First-principles data

| compound | method | energy from the start [eV] |
|---|---|---|
| Si: the Si(001) surface with 1 As, 1 Si and 2 H added, structure 1b0a3d | PBEsol | -1.58 |